Calculated properties

palladium monosilicide (PdSi) (space group Pm-3m, No. 221) | optB88-vdW | bulk modulus: 125 GPa
BaCaHgP2 (space group P1), P1 order with 64% unlike pairs | PET-MAD-S 1.6+D3(BJ) (machine-learned potential) | bulk modulus: 45 GPa
Bi1 P3 Sc4 (space group Pm-3m, No. 221), on the lattice of Y4P3Bi | GGA-PBEsol | bulk modulus: 41 GPa
LiAgAl2Se4 (space group I-4) | HSE | bulk modulus: 47 GPa